When one impact of a neutral 25 eV He atom on rearranged form of amorphous Si3N4 with F and NH (incident along the normal, aimed at a point 0.1 Å from the highest Si atom, on a line that passes 0.69 Å from F 0.6 Å above the top and 0.10 Å from Si 0.8 Å below the top, slab at 0 K) is calculated with r2SCAN (remark: not checked against measurements; one trajectory, not a mean; a learned potential made the glass), the post-impact energy of the relaxed slab and all species leaving it, kinetic energy excluded, with respect to the original slab and the isolated projectile is 2.71 eV.

We ran PBEsol on r²SCAN geometries on one impact of a neutral 25 eV Ar atom on bare amorphous Al2O3 (incident along the normal, on a line that passes 0.79 Å from O 0.6 Å below the top and 0.88 Å from Al 1.2 Å below the top, slab at 0 K) (remark: not checked against measurements; one trajectory, not a mean; a learned potential made the glass) and found that its post-impact energy of the relaxed slab and all species leaving it, kinetic energy excluded, with respect to the original slab and the isolated projectile is 1.33 eV.

We ran r²SCAN+rVV10 on r²SCAN geometries on one impact of a neutral 25 eV Ne atom on (100) face of Si0.5Ge0.5 with a dimer reconstruction of 2×1 periodicity and one chemisorbed chlorine per dimer atom (incident along the normal, aimed at a point 0.1 Å from the highest Si atom, on a line that passes 0.64 Å from Cl 1.9 Å above the top and 0.10 Å from Si at the top, slab at 0 K) (remark: not checked against measurements; one trajectory, not a mean) and found that its post-impact energy of the relaxed slab and all species leaving it, kinetic energy excluded, with respect to the original slab and the isolated projectile is 3.79 eV.

We ran r2SCAN on one impact of a neutral 15 eV Ar atom on amorphous SiO2 bearing F, in a rearranged configuration (incident along the normal, on a line that passes 0.56 Å from F 1.4 Å below the top and 0.92 Å from Si 2.3 Å below the top, slab at 0 K) (remark: not checked against measurements; one trajectory, not a mean; a learned potential made the glass) and found that its post-impact energy of the relaxed slab and all species leaving it, kinetic energy excluded, with respect to the original slab and the isolated projectile is 0.96 eV.

We ran PBEsol on r²SCAN geometries on one impact of a neutral 25 eV F atom on Si(100)-2×1 fully covered by Br-Si-Si-Br dimers (incident along the normal, on a line that passes 0.93 Å from Br 2.1 Å above the top and 0.70 Å from Si at the top, slab at 0 K) (remark: not checked against measurements; a longer run might end differently; one trajectory, not a mean) and found that its irreversible energy change: relaxed slab with the F and all ejecta at rest, over the untouched slab and the free projectile is -3.55 eV.

We ran PBEsol on r²SCAN geometries on one impact of a neutral 35 eV Ar atom on GaN(0001) surface with Cl at three-quarter coverage with respect to the top Ga layer (incident along the normal, aimed at a point 0.1 Å from the highest atom, which is Cl, on a line that passes 0.13 Å from Cl 2.1 Å above the top and 0.40 Å from Ga at the top, slab at 0 K) (remark: not checked against measurements; one trajectory, not a mean; too near zero to tell its sign) and found that its post-impact energy of the relaxed slab and all species leaving it, kinetic energy excluded, with respect to the original slab and the isolated projectile is 0.01 eV.

We ran PBEsol on r²SCAN geometries on one impact of a neutral 50 eV Ar atom on fluorinated monoclinic HfO2(-111) at a coverage of 18.3 F nm⁻² (incident along the normal, aimed at a point 0.1 Å from the middle of the widest gap between the top atoms, on a line that passes 1.73 Å from F 1.0 Å above the top and 1.85 Å from F 0.3 Å above the top, slab at 0 K) (remark: not checked against measurements; one trajectory, not a mean) and found that its post-impact energy of the relaxed slab and all species leaving it, kinetic energy excluded, with respect to the original slab and the isolated projectile is 1.94 eV.